Relaxed structures from a DFT study of the reaction O-H* + TaF5 → O-TaF4* + HF (first ligand exchange) on hydroxylated α-Al2O3(0001), with 15.3 bridging OH per nm²

They can include metastable forms, forms that only their symmetry keeps from distorting, and reference structures, such as a clean host or a free molecule. Many lattices were held, and may come from another functional. Learned potentials proposed many of the starting structures, and made any amorphous part.

A slab (49 Al, 5 F, 21 H, 84 O and 1 Ta atoms), relaxed in r2SCAN+rVV10 with the first 35 atoms held:
160
Lattice="12.5758 0 0 -6.2879 10.891 0 0 0 22.5" pbc="T T F"
Al 0.001 0 6
Al 8.085 1.556 6
Al 3.594 3.112 6
Al -0.897 4.668 6
Al 7.187 6.224 6
Al 2.696 7.78 6
Al -1.796 9.335 6
O 11.002 0.59 6.137
O 1.299 1.069 6.137
O 3.871 1.453 6.137
O 6.511 2.146 6.137
O 9.383 2.625 6.137
O -0.621 3.009 6.137
O 2.019 3.702 6.137
O 4.892 4.181 6.137
O 7.464 4.565 6.137
O -2.472 5.258 6.137
O 0.401 5.737 6.137
O 2.972 6.121 6.137
O 5.612 6.814 6.137
O -4.091 7.293 6.137
O -1.519 7.677 6.137
O 1.121 8.369 6.137
O 3.994 8.848 6.137
O 6.565 9.233 6.137
O -3.37 9.925 6.137
O -0.498 10.404 6.137
O 2.074 10.789 6.137
Al 5.391 1.038 7.002
Al 0.899 2.594 7.002
Al 8.984 4.149 7.002
Al 4.492 5.705 7.002
Al 0.001 7.261 7.002
Al -4.491 8.817 7.002
Al 3.594 10.373 7.002
Al 2.695 0.516 7.279
Al 10.779 2.072 7.281
Al 6.291 3.63 7.279
Al 1.797 5.189 7.272
Al -2.696 6.745 7.278
Al 5.392 8.299 7.281
Al 0.899 9.856 7.28
O 4.276 0.069 8.279
O 6.788 0.562 8.279
O 9.602 0.933 8.283
O -0.216 1.618 8.284
O 2.294 2.112 8.271
O 5.108 2.49 8.275
O 7.871 3.177 8.284
O 10.381 3.667 8.278
O 0.612 4.039 8.272
O 3.379 4.733 8.271
O 5.892 5.225 8.278
O 8.702 5.597 8.28
O -1.119 6.292 8.27
O 1.397 6.785 8.273
O 4.211 7.156 8.271
O 6.974 7.844 8.28
O -3.094 8.338 8.276
O -0.287 8.713 8.278
O 2.478 9.405 8.278
O 4.991 9.895 8.284
O -4.775 10.264 8.278
Al 3.595 3.108 9.128
Al -0.904 4.668 9.128
Al 2.698 7.788 9.148
Al 8.088 1.554 9.159
Al 7.194 6.223 9.155
Al -1.804 9.338 9.156
Al 6.293 10.88 9.164
Al 5.391 1.037 9.612
Al 0.888 2.57 9.595
Al 8.977 4.147 9.618
Al 4.508 5.711 9.594
Al -0.016 7.279 9.597
Al -4.492 8.813 9.616
Al 3.596 10.376 9.622
O 2.202 3.598 10.431
O 0.2 5.623 10.417
O 2.977 6.346 10.424
O 8.359 0.128 10.462
O 11.192 0.479 10.492
O 1.112 0.951 10.461
O 3.862 1.679 10.45
O 6.688 2.042 10.471
O 9.202 2.523 10.48
O -0.616 3.22 10.476
O 4.694 4.084 10.469
O 7.46 4.788 10.469
O -2.283 5.143 10.469
O 5.804 6.702 10.455
O 8.307 7.182 10.47
O -1.527 7.899 10.464
O 1.301 8.252 10.463
O 3.802 8.735 10.463
O 6.563 9.448 10.47
O -3.184 9.812 10.465
O -0.682 10.296 10.461
Al 1.794 5.223 11.237
Al 2.692 0.513 11.397
Al 10.772 2.057 11.434
Al 6.285 3.635 11.419
Al -2.688 6.739 11.411
Al 5.383 8.28 11.407
Al 0.906 9.86 11.393
Al 8.049 1.585 11.73
Al 3.589 3.119 11.677
Al -0.908 4.655 11.68
Al 7.164 6.239 11.72
Al 2.671 7.789 11.733
Al -1.801 9.354 11.725
Al 6.273 10.881 11.74
O 2.4 2.051 12.544
H 0.928 3.282 12.457
O 0.725 4.24 12.545
O -1.252 6.188 12.539
O 4.202 7.286 12.53
O 6.92 0.449 12.596
O 9.572 1.108 12.584
O -0.453 1.484 12.632
O 5.085 2.682 12.576
O 7.65 3.105 12.631
O -1.984 3.55 12.636
O 3.115 4.683 12.594
O 6.013 5.125 12.593
O 8.7 5.77 12.589
O 1.548 6.586 12.573
H 0.642 6.945 12.625
O 6.764 7.754 12.625
O -2.93 8.219 12.609
H 7.504 8.384 12.648
O -0.256 8.878 12.57
O 2.261 9.308 12.617
O 5.126 9.747 12.598
O -4.758 10.439 12.579
O -2.23 10.881 12.613
H 4.802 0.614 12.675
H 8.389 3.736 12.671
H 3.865 5.315 12.674
H 3.027 9.907 12.668
H -0.008 1.903 13.38
H 7.266 0.198 13.457
H 9.729 1.335 13.502
H 2.647 1.935 13.471
H 5.13 2.909 13.509
H -1.653 3.367 13.521
H 6.304 4.878 13.475
H 8.775 6.058 13.5
H -1.146 6.186 13.497
H 4.273 7.32 13.488
H -2.63 8.052 13.505
H -0.093 9.133 13.481
H 5.425 9.457 13.464
H -4.556 10.652 13.491
Ta 1.794 4.746 14.466
F 0.691 3.109 14.686
F 0.173 5.773 14.698
F 3.183 3.421 14.76
F 3.053 6.142 14.777
F 1.713 4.736 16.332

A slab (49 Al, 5 F, 21 H, 84 O and 1 Ta atoms), relaxed in r2SCAN+rVV10 with the first 35 atoms held:
160
Lattice="12.5758 0 0 -6.2879 10.891 0 0 0 22.5" pbc="T T F"
Al 0.001 0 6
Al 8.085 1.556 6
Al 3.594 3.112 6
Al -0.897 4.668 6
Al 7.187 6.224 6
Al 2.696 7.78 6
Al -1.796 9.335 6
O 11.002 0.59 6.137
O 1.299 1.069 6.137
O 3.871 1.453 6.137
O 6.511 2.146 6.137
O 9.383 2.625 6.137
O -0.621 3.009 6.137
O 2.019 3.702 6.137
O 4.892 4.181 6.137
O 7.464 4.565 6.137
O -2.472 5.258 6.137
O 0.401 5.737 6.137
O 2.972 6.121 6.137
O 5.612 6.814 6.137
O -4.091 7.293 6.137
O -1.519 7.677 6.137
O 1.121 8.369 6.137
O 3.994 8.848 6.137
O 6.565 9.233 6.137
O -3.37 9.925 6.137
O -0.498 10.404 6.137
O 2.074 10.789 6.137
Al 5.391 1.038 7.002
Al 0.899 2.594 7.002
Al 8.984 4.149 7.002
Al 4.492 5.705 7.002
Al 0.001 7.261 7.002
Al -4.491 8.817 7.002
Al 3.594 10.373 7.002
Al 2.696 0.517 7.278
Al 10.778 2.074 7.28
Al 6.291 3.63 7.28
Al 1.796 5.187 7.273
Al -2.695 6.744 7.278
Al 5.392 8.298 7.279
Al 0.899 9.857 7.279
O 4.277 0.07 8.281
O 6.787 0.561 8.278
O 9.601 0.932 8.28
O -0.214 1.619 8.281
O 2.295 2.111 8.274
O 5.108 2.49 8.278
O 7.869 3.178 8.281
O 10.382 3.669 8.28
O 0.611 4.04 8.276
O 3.378 4.733 8.275
O 5.89 5.225 8.279
O 8.702 5.597 8.281
O -1.12 6.293 8.271
O 1.397 6.785 8.271
O 4.21 7.155 8.272
O 6.974 7.843 8.279
O -3.093 8.339 8.276
O -0.286 8.713 8.278
O 2.479 9.404 8.277
O 4.992 9.893 8.278
O -4.773 10.265 8.277
Al 3.598 3.106 9.137
Al -0.907 4.671 9.144
Al 2.697 7.785 9.14
Al -6.283 10.882 9.149
Al 8.086 1.556 9.158
Al 7.192 6.222 9.155
Al -1.803 9.339 9.156
Al 5.392 1.037 9.616
Al 0.891 2.574 9.598
Al 8.979 4.151 9.619
Al 4.505 5.708 9.597
Al -0.018 7.282 9.595
Al -4.486 8.81 9.613
Al 3.596 10.377 9.615
O 2.202 3.593 10.436
O 0.195 5.632 10.415
O 2.971 6.347 10.43
O 8.36 0.126 10.454
O 11.199 0.479 10.472
O 1.117 0.953 10.467
O 3.864 1.68 10.461
O 6.69 2.037 10.474
O 9.198 2.521 10.465
O -0.61 3.219 10.479
O 4.688 4.083 10.477
O 7.456 4.788 10.466
O -2.278 5.14 10.477
O 5.799 6.703 10.459
O 8.305 7.18 10.469
O -1.527 7.899 10.463
O 1.307 8.253 10.462
O 3.814 8.736 10.458
O 6.566 9.447 10.461
O -3.179 9.811 10.464
O -0.677 10.293 10.465
Al 1.77 5.204 11.221
Al 2.71 0.507 11.406
Al 10.768 2.066 11.4
Al 6.283 3.629 11.414
Al -2.692 6.732 11.411
Al 5.394 8.286 11.409
Al 0.914 9.863 11.39
Al 8.069 1.581 11.735
Al 3.564 3.127 11.698
Al -0.889 4.648 11.725
Al 7.159 6.238 11.721
Al 2.699 7.807 11.712
Al -1.793 9.341 11.725
Al 6.286 10.873 11.707
O 4.21 7.299 12.545
O 6.936 0.445 12.601
O 9.611 1.109 12.557
O -0.362 1.521 12.642
O 2.411 2.026 12.565
H 0.421 2.108 12.646
O 5.076 2.688 12.582
O 7.648 3.1 12.624
O -1.993 3.529 12.614
O 0.698 4.334 12.588
O 3.11 4.72 12.59
O 6.011 5.122 12.594
O 8.689 5.765 12.584
O -1.292 6.189 12.552
O 1.557 6.641 12.581
H 0.672 7.064 12.605
O 6.763 7.76 12.62
O -2.938 8.221 12.601
H 7.509 8.383 12.644
O -0.242 8.857 12.569
O 2.276 9.317 12.603
O 5.136 9.78 12.595
O -4.753 10.428 12.567
O -2.213 10.865 12.621
H 4.821 0.596 12.676
H 8.39 3.727 12.673
H 3.865 5.347 12.665
H 3.028 9.933 12.66
H 7.281 0.195 13.463
H 9.793 1.261 13.496
H 2.651 1.911 13.492
H 5.2 2.89 13.512
H -1.772 3.317 13.529
H 6.321 4.876 13.47
H 8.79 6.021 13.502
H -1.116 6.344 13.486
H 4.279 7.39 13.499
H -2.68 8.063 13.511
H -0.074 9.097 13.484
H 5.419 9.515 13.474
H -4.58 10.644 13.484
H 11.635 1.464 13.992
Ta 1.554 4.981 14.184
F 11.044 1.481 14.787
F 0.298 6.334 14.773
F 2.691 3.586 14.855
F 2.894 6.155 14.886
F 0.31 3.947 15.17

A slab (49 Al, 5 F, 21 H, 84 O and 1 Ta atoms), relaxed in r2SCAN+rVV10 with the first 35 atoms held:
160
Lattice="12.5758 0 0 -6.2879 10.891 0 0 0 22.5" pbc="T T F"
Al 0.001 0 6
Al 8.085 1.556 6
Al 3.594 3.112 6
Al -0.897 4.668 6
Al 7.187 6.224 6
Al 2.696 7.78 6
Al -1.796 9.335 6
O 11.002 0.59 6.137
O 1.299 1.069 6.137
O 3.871 1.453 6.137
O 6.511 2.146 6.137
O 9.383 2.625 6.137
O -0.621 3.009 6.137
O 2.019 3.702 6.137
O 4.892 4.181 6.137
O 7.464 4.565 6.137
O -2.472 5.258 6.137
O 0.401 5.737 6.137
O 2.972 6.121 6.137
O 5.612 6.814 6.137
O -4.091 7.293 6.137
O -1.519 7.677 6.137
O 1.121 8.369 6.137
O 3.994 8.848 6.137
O 6.565 9.233 6.137
O -3.37 9.925 6.137
O -0.498 10.404 6.137
O 2.074 10.789 6.137
Al 5.391 1.038 7.002
Al 0.899 2.594 7.002
Al 8.984 4.149 7.002
Al 4.492 5.705 7.002
Al 0.001 7.261 7.002
Al -4.491 8.817 7.002
Al 3.594 10.373 7.002
Al 2.695 0.518 7.281
Al 10.78 2.073 7.279
Al 6.291 3.63 7.279
Al 1.797 5.187 7.278
Al -2.696 6.743 7.276
Al 5.391 8.299 7.281
Al 0.9 9.856 7.276
O 4.276 0.07 8.278
O 6.788 0.557 8.273
O 9.601 0.929 8.275
O -0.213 1.624 8.278
O 2.296 2.125 8.29
O 5.111 2.492 8.283
O 7.871 3.175 8.277
O 10.381 3.668 8.272
O 0.622 4.045 8.287
O 3.379 4.729 8.286
O 5.886 5.22 8.282
O 8.698 5.597 8.274
O -1.12 6.292 8.268
O 1.398 6.781 8.275
O 4.205 7.15 8.279
O 6.971 7.845 8.276
O -3.094 8.339 8.273
O -0.285 8.713 8.275
O 2.479 9.401 8.274
O 4.992 9.893 8.275
O -4.773 10.269 8.275
Al 8.09 1.549 9.15
Al -0.909 4.667 9.139
Al 2.693 7.783 9.147
Al 0.003 0 9.153
Al 3.605 3.11 9.155
Al 7.188 6.221 9.15
Al -1.802 9.337 9.15
Al 5.395 1.032 9.609
Al 0.9 2.593 9.615
Al 8.976 4.142 9.608
Al 4.495 5.706 9.61
Al -0.014 7.282 9.591
Al -4.494 8.815 9.608
Al 3.597 10.368 9.609
O 0.175 5.642 10.424
O 8.366 0.112 10.457
O 11.191 0.475 10.461
O 1.115 0.963 10.459
O 3.865 1.679 10.45
O 6.707 2.027 10.452
O 9.204 2.512 10.459
O -0.619 3.236 10.459
O 2.225 3.624 10.515
O 4.69 4.086 10.511
O 7.459 4.782 10.458
O -2.295 5.138 10.46
O 2.964 6.311 10.468
O 5.805 6.698 10.453
O 8.3 7.181 10.456
O -1.525 7.901 10.455
O 1.312 8.246 10.454
O 3.809 8.727 10.451
O 6.566 9.457 10.457
O -3.184 9.811 10.457
O -0.679 10.292 10.46
Al 1.706 5.22 11.293
Al 2.696 0.506 11.393
Al 10.785 2.066 11.388
Al 6.312 3.614 11.39
Al -2.699 6.737 11.384
Al 5.403 8.296 11.39
Al 0.91 9.839 11.387
Al 12.556 0.015 11.726
Al 8.072 1.562 11.718
Al 3.607 3.087 11.732
Al -0.935 4.678 11.714
Al 7.166 6.239 11.718
Al 2.703 7.787 11.722
Al -1.813 9.35 11.717
O 5.157 2.601 12.531
O 0.649 4.244 12.536
O 1.595 6.616 12.54
O 4.247 7.317 12.517
O 6.95 0.425 12.6
O 9.613 1.095 12.561
O -0.418 1.544 12.616
O 2.435 2.001 12.559
H 0.342 2.152 12.636
O 7.671 3.088 12.614
O -2.036 3.549 12.611
O 6.031 5.105 12.592
O 8.706 5.759 12.556
O -1.32 6.206 12.607
H -0.594 6.853 12.618
O 6.773 7.761 12.614
O -2.945 8.219 12.593
H 7.53 8.372 12.645
O -0.272 8.859 12.563
O 2.274 9.297 12.62
O 5.135 9.778 12.591
O -4.766 10.434 12.562
O -2.221 10.866 12.613
H 4.808 0.605 12.652
H 8.422 3.705 12.654
H 3.034 9.905 12.662
H 4.181 5.16 12.75
O 3.416 4.568 12.998
H 7.33 0.158 13.442
H -1.654 3.271 13.448
H 0.741 4.545 13.447
H -2.589 7.951 13.444
H 5.461 9.486 13.447
H 9.778 1.334 13.474
H 2.648 1.809 13.477
H 5.377 2.759 13.453
H 6.334 4.833 13.465
H 8.867 5.983 13.473
H 1.631 6.455 13.485
H 4.399 7.378 13.462
H -0.118 9.138 13.467
H -4.58 10.647 13.478
F 5.198 3.944 15.045
F 1.582 5.181 14.975
F 4.008 6.354 15.026
F 2.788 2.763 15.078
Ta 3.396 4.559 15.098
F 3.361 4.606 16.96

A slab (49 Al, 5 F, 21 H, 84 O and 1 Ta atoms), relaxed in r2SCAN+rVV10 with the first 35 atoms held:
160
Lattice="12.5758 0 0 -6.2879 10.891 0 0 0 22.5" pbc="T T F"
Al 0.001 0 6
Al 8.085 1.556 6
Al 3.594 3.112 6
Al -0.897 4.668 6
Al 7.187 6.224 6
Al 2.696 7.78 6
Al -1.796 9.335 6
O 11.002 0.59 6.137
O 1.299 1.069 6.137
O 3.871 1.453 6.137
O 6.511 2.146 6.137
O 9.383 2.625 6.137
O -0.621 3.009 6.137
O 2.019 3.702 6.137
O 4.892 4.181 6.137
O 7.464 4.565 6.137
O -2.472 5.258 6.137
O 0.401 5.737 6.137
O 2.972 6.121 6.137
O 5.612 6.814 6.137
O -4.091 7.293 6.137
O -1.519 7.677 6.137
O 1.121 8.369 6.137
O 3.994 8.848 6.137
O 6.565 9.233 6.137
O -3.37 9.925 6.137
O -0.498 10.404 6.137
O 2.074 10.789 6.137
Al 5.391 1.038 7.002
Al 0.899 2.594 7.002
Al 8.984 4.149 7.002
Al 4.492 5.705 7.002
Al 0.001 7.261 7.002
Al -4.491 8.817 7.002
Al 3.594 10.373 7.002
Al 2.695 0.518 7.282
Al 10.78 2.073 7.279
Al 6.291 3.63 7.279
Al 1.797 5.187 7.278
Al -2.696 6.743 7.276
Al 5.391 8.299 7.281
Al 0.9 9.856 7.277
O 4.276 0.07 8.278
O 6.788 0.557 8.273
O 9.6 0.93 8.275
O -0.213 1.624 8.278
O 2.296 2.125 8.29
O 5.111 2.493 8.283
O 7.871 3.175 8.277
O 10.38 3.668 8.272
O 0.622 4.045 8.286
O 3.379 4.729 8.286
O 5.885 5.22 8.281
O 8.698 5.597 8.274
O -1.12 6.292 8.269
O 1.398 6.782 8.275
O 4.205 7.15 8.279
O 6.971 7.845 8.275
O -3.094 8.339 8.274
O -0.286 8.713 8.275
O 2.479 9.401 8.274
O 4.992 9.893 8.275
O -4.774 10.269 8.275
Al 8.09 1.549 9.15
Al -0.909 4.667 9.14
Al 2.693 7.782 9.148
Al 0.003 -0.001 9.153
Al 3.605 3.111 9.155
Al 7.188 6.222 9.15
Al -1.802 9.338 9.15
Al 5.394 1.032 9.609
Al 0.9 2.594 9.616
Al 8.976 4.143 9.608
Al 4.495 5.706 9.609
Al -0.014 7.281 9.591
Al -4.494 8.815 9.608
Al 3.596 10.368 9.609
O 3.864 1.679 10.45
O 0.175 5.642 10.424
O 8.365 0.112 10.457
O 11.191 0.475 10.46
O 1.115 0.963 10.459
O 6.707 2.027 10.452
O 9.204 2.512 10.459
O -0.619 3.236 10.458
O 2.225 3.624 10.516
O 4.69 4.086 10.511
O 7.458 4.782 10.457
O -2.296 5.138 10.461
O 2.964 6.312 10.467
O 5.806 6.7 10.451
O 8.3 7.181 10.456
O -1.525 7.901 10.456
O 1.312 8.247 10.455
O 3.809 8.728 10.451
O 6.566 9.457 10.457
O -3.185 9.812 10.458
O -0.68 10.293 10.46
Al 1.707 5.222 11.294
Al 2.695 0.507 11.393
Al 10.784 2.067 11.387
Al 6.311 3.614 11.39
Al -2.699 6.737 11.385
Al 5.403 8.297 11.389
Al 0.909 9.84 11.386
Al 12.555 0.015 11.726
Al 8.072 1.563 11.718
Al 3.607 3.087 11.732
Al -0.935 4.677 11.715
Al 7.166 6.239 11.717
Al 2.702 7.789 11.723
Al -1.814 9.351 11.717
O 5.157 2.601 12.531
O 0.649 4.244 12.536
O 1.595 6.616 12.54
O 4.247 7.318 12.516
O 6.952 0.425 12.602
O 9.613 1.095 12.56
O -0.418 1.544 12.615
O 2.435 2.003 12.56
H 0.343 2.151 12.636
O 7.671 3.088 12.613
O -2.037 3.549 12.61
O 6.03 5.106 12.589
O 8.704 5.759 12.557
O -1.32 6.206 12.608
H -0.593 6.851 12.619
O 6.773 7.761 12.614
O -2.945 8.218 12.594
H 7.53 8.371 12.646
O -0.273 8.86 12.563
O 2.273 9.298 12.619
O 5.135 9.778 12.591
O -4.766 10.436 12.563
O -2.221 10.867 12.613
H 4.809 0.604 12.652
H 8.422 3.705 12.653
H 4.183 5.162 12.748
H 3.033 9.906 12.662
O 3.417 4.57 12.996
H 7.339 0.151 13.438
H -1.653 3.267 13.446
H 0.742 4.539 13.448
H -2.586 7.948 13.443
H 5.463 9.483 13.445
H 9.778 1.334 13.473
H 2.654 1.806 13.476
H 5.377 2.759 13.453
H 6.333 4.836 13.463
H 8.855 5.98 13.477
H 1.629 6.458 13.486
H 4.399 7.382 13.461
H -0.122 9.146 13.466
H -4.583 10.65 13.478
F 5.21 3.967 15.042
F 1.584 5.172 14.973
F 4.004 6.362 15.024
F 2.813 2.761 15.08
Ta 3.402 4.563 15.097
F 3.366 4.612 16.959

A slab (49 Al, 5 F, 21 H, 84 O and 1 Ta atoms), relaxed in r2SCAN+rVV10 with the first 35 atoms held:
160
Lattice="12.5758 0 0 -6.2879 10.891 0 0 0 22.5" pbc="T T F"
Al 0.001 0 6
Al 8.085 1.556 6
Al 3.594 3.112 6
Al -0.897 4.668 6
Al 7.187 6.224 6
Al 2.696 7.78 6
Al -1.796 9.335 6
O 11.002 0.59 6.137
O 1.299 1.069 6.137
O 3.871 1.453 6.137
O 6.511 2.146 6.137
O 9.383 2.625 6.137
O -0.621 3.009 6.137
O 2.019 3.702 6.137
O 4.892 4.181 6.137
O 7.464 4.565 6.137
O -2.472 5.258 6.137
O 0.401 5.737 6.137
O 2.972 6.121 6.137
O 5.612 6.814 6.137
O -4.091 7.293 6.137
O -1.519 7.677 6.137
O 1.121 8.369 6.137
O 3.994 8.848 6.137
O 6.565 9.233 6.137
O -3.37 9.925 6.137
O -0.498 10.404 6.137
O 2.074 10.789 6.137
Al 5.391 1.038 7.002
Al 0.899 2.594 7.002
Al 8.984 4.149 7.002
Al 4.492 5.705 7.002
Al 0.001 7.261 7.002
Al -4.491 8.817 7.002
Al 3.594 10.373 7.002
Al 2.698 0.519 7.279
Al 10.78 2.075 7.278
Al 6.287 3.631 7.275
Al 1.798 5.187 7.28
Al -2.693 6.744 7.277
Al 5.39 8.297 7.281
Al 0.899 9.852 7.278
O 4.279 0.063 8.277
O 6.787 0.556 8.272
O 9.604 0.933 8.286
O -0.213 1.617 8.286
O 2.293 2.108 8.282
O 5.105 2.485 8.274
O 7.863 3.18 8.268
O 10.381 3.67 8.274
O 0.612 4.038 8.279
O 3.378 4.733 8.275
O 5.889 5.228 8.273
O 8.697 5.601 8.275
O -1.114 6.289 8.274
O 1.4 6.781 8.275
O 4.209 7.157 8.275
O 6.972 7.849 8.278
O -3.092 8.336 8.273
O -0.28 8.708 8.275
O 2.482 9.403 8.278
O 4.991 9.905 8.29
O -4.77 10.272 8.283
Al 8.073 1.556 9.138
Al -0.899 4.671 9.147
Al -1.79 9.328 9.15
Al 3.596 3.11 9.151
Al 7.181 6.226 9.15
Al 2.698 7.779 9.153
Al -6.276 10.89 9.153
Al 5.383 1.03 9.608
Al 0.903 2.594 9.611
Al 8.969 4.17 9.591
Al 4.489 5.703 9.607
Al 0.004 7.255 9.609
Al -4.485 8.811 9.609
Al 3.595 10.373 9.616
O 9.158 2.53 10.423
O 6.561 9.458 10.449
O 8.365 0.124 10.459
O 11.208 0.513 10.515
O 1.099 0.974 10.512
O 3.867 1.67 10.459
O 6.688 2.026 10.459
O -0.628 3.199 10.467
O 2.213 3.586 10.454
O 4.707 4.07 10.455
O 7.458 4.789 10.454
O -2.28 5.134 10.455
O 0.217 5.615 10.451
O 2.974 6.345 10.457
O 5.799 6.7 10.457
O 8.304 7.181 10.46
O -1.515 7.891 10.457
O 1.31 8.254 10.461
O 3.81 8.742 10.458
O -3.173 9.806 10.452
O -0.676 10.29 10.459
Al 10.689 2.109 11.291
Al 2.72 0.501 11.39
Al 6.285 3.626 11.382
Al 1.811 5.184 11.39
Al -2.682 6.726 11.386
Al 5.391 8.285 11.393
Al 0.905 9.845 11.389
Al 8.049 1.566 11.713
Al 3.574 3.127 11.719
Al -0.888 4.675 11.723
Al 7.17 6.239 11.716
Al 2.676 7.794 11.726
Al -1.808 9.341 11.719
Al -6.272 10.864 11.731
O 9.632 1.133 12.537
O -1.996 3.503 12.539
O 0.655 4.204 12.517
O -4.723 10.378 12.529
O 6.947 0.438 12.61
O 2.439 1.992 12.596
O 5.115 2.648 12.556
O 7.663 3.094 12.606
H 8.39 3.741 12.619
O 3.181 4.649 12.614
O 6.038 5.107 12.592
H 3.938 5.261 12.646
O 8.711 5.748 12.563
O -1.319 6.184 12.62
O 1.543 6.665 12.591
O 4.218 7.322 12.561
O 6.762 7.755 12.612
O -2.929 8.203 12.601
O -0.267 8.873 12.561
O 2.279 9.322 12.616
O 5.13 9.78 12.556
H 3.038 9.931 12.637
O -2.209 10.866 12.614
H 4.831 0.592 12.654
H -0.559 6.793 12.662
H 7.503 8.385 12.652
H 0.594 2.043 12.757
O -0.175 1.452 13.001
H 7.324 0.161 13.449
H 9.721 1.438 13.446
H 6.396 4.84 13.444
H 1.868 6.374 13.447
H -2.55 7.936 13.443
H 2.752 1.717 13.465
H 5.284 2.879 13.47
H 10.617 3.342 13.484
H 0.813 4.261 13.462
H 8.86 6.036 13.465
H 4.404 7.532 13.478
H -0.101 9.108 13.475
H 5.333 9.59 13.477
H -4.507 10.538 13.452
F 1.585 0.776 15.049
F 10.572 2.093 14.976
F 0.45 3.218 15.026
Ta -0.201 1.436 15.098
F 5.437 10.545 15.076
F -0.233 1.487 16.96

A slab (49 Al, 4 F, 20 H, 84 O and 1 Ta atoms), relaxed in r2SCAN+rVV10 with the first 35 atoms held:
158
Lattice="12.5758 0 0 -6.2879 10.891 0 0 0 22.5" pbc="T T F"
Al 0.001 0 6
Al 8.085 1.556 6
Al 3.594 3.112 6
Al -0.897 4.668 6
Al 7.187 6.224 6
Al 2.696 7.78 6
Al -1.796 9.335 6
O 11.002 0.59 6.137
O 1.299 1.069 6.137
O 3.871 1.453 6.137
O 6.511 2.146 6.137
O 9.383 2.625 6.137
O -0.621 3.009 6.137
O 2.019 3.702 6.137
O 4.892 4.181 6.137
O 7.464 4.565 6.137
O -2.472 5.258 6.137
O 0.401 5.737 6.137
O 2.972 6.121 6.137
O 5.612 6.814 6.137
O -4.091 7.293 6.137
O -1.519 7.677 6.137
O 1.121 8.369 6.137
O 3.994 8.848 6.137
O 6.565 9.233 6.137
O -3.37 9.925 6.137
O -0.498 10.404 6.137
O 2.074 10.789 6.137
Al 5.391 1.038 7.002
Al 0.899 2.594 7.002
Al 8.984 4.149 7.002
Al 4.492 5.705 7.002
Al 0.001 7.261 7.002
Al -4.491 8.817 7.002
Al 3.594 10.373 7.002
Al 2.694 0.516 7.279
Al 10.778 2.073 7.28
Al 6.292 3.63 7.278
Al 1.797 5.19 7.273
Al -2.695 6.744 7.278
Al 5.392 8.299 7.279
Al 0.899 9.856 7.28
O 4.274 0.071 8.285
O 6.785 0.56 8.28
O 9.598 0.932 8.28
O -0.215 1.622 8.284
O 2.294 2.113 8.277
O 5.106 2.487 8.28
O 7.872 3.175 8.282
O 10.385 3.664 8.279
O 0.613 4.041 8.278
O 3.379 4.732 8.272
O 5.893 5.224 8.275
O 8.704 5.595 8.277
O -1.115 6.293 8.273
O 1.399 6.786 8.272
O 4.213 7.156 8.268
O 6.974 7.844 8.277
O -3.095 8.341 8.274
O -0.286 8.716 8.277
O 2.478 9.405 8.277
O 4.99 9.894 8.277
O -4.777 10.268 8.279
Al 3.597 3.11 9.132
Al -0.904 4.67 9.142
Al 2.702 7.789 9.149
Al 8.087 1.552 9.16
Al 7.197 6.221 9.152
Al -1.802 9.336 9.159
Al 6.284 10.884 9.155
Al 5.388 1.035 9.617
Al 0.889 2.578 9.597
Al 8.983 4.142 9.616
Al 4.514 5.711 9.589
Al -0.011 7.283 9.597
Al -4.495 8.813 9.611
Al 3.588 10.372 9.619
O 2.203 3.601 10.442
O 0.21 5.633 10.431
O 2.984 6.353 10.413
O 5.809 6.697 10.449
O 8.356 0.124 10.464
O 11.185 0.477 10.472
O 1.104 0.961 10.473
O 3.852 1.683 10.471
O 6.69 2.036 10.471
O 9.205 2.52 10.479
O -0.596 3.228 10.494
O 4.699 4.078 10.464
O 7.462 4.784 10.462
O -2.275 5.135 10.457
O 8.305 7.18 10.459
O -1.528 7.906 10.452
O 1.305 8.25 10.464
O 3.801 8.735 10.46
O 6.557 9.447 10.461
O -3.191 9.814 10.467
O -0.69 10.297 10.473
Al 1.813 5.236 11.225
Al 2.68 0.51 11.392
Al 10.789 2.07 11.425
Al 6.294 3.628 11.403
Al -2.687 6.737 11.382
Al 5.382 8.272 11.398
Al 0.899 9.852 11.399
Al 8.063 1.575 11.734
Al 3.585 3.131 11.688
Al -0.893 4.689 11.714
Al 7.176 6.237 11.72
Al 2.661 7.789 11.742
Al -1.821 9.364 11.738
Al 6.243 10.859 11.724
O 4.214 7.3 12.521
O 4.036 0.011 12.617
O 6.924 0.445 12.597
O 9.602 1.114 12.578
O 2.349 2.096 12.583
O 5.084 2.67 12.578
O 7.65 3.098 12.627
O -1.97 3.562 12.628
O 0.744 4.316 12.604
O 3.178 4.697 12.582
O 6.017 5.12 12.581
H 3.959 5.293 12.599
O 8.72 5.754 12.553
O -1.295 6.218 12.575
O 1.589 6.578 12.596
H -0.593 6.89 12.606
O 6.765 7.751 12.616
O -2.942 8.218 12.604
O -0.275 8.866 12.558
O 2.253 9.307 12.621
O 5.11 9.742 12.589
O -4.772 10.452 12.562
H 4.79 0.623 12.669
O -0.458 1.456 12.672
H 1.116 3.41 12.654
H 8.388 3.732 12.663
H 7.519 8.364 12.651
H 3.021 9.902 12.675
H 0.382 1.908 12.8
H 7.244 0.172 13.461
H 9.771 1.329 13.496
H 2.596 1.988 13.511
H 5.223 2.901 13.499
H -1.641 3.379 13.514
H 6.288 4.901 13.476
H 8.902 5.96 13.472
H 4.355 7.288 13.471
H -2.588 7.949 13.457
H -0.03 8.94 13.483
H 5.4 9.467 13.463
H -4.571 10.598 13.487
Ta 1.74 5.518 14.207
F 2.175 3.739 14.833
F 3.496 5.928 14.854
F 0.052 5.088 14.964
F 1.38 7.121 15.158
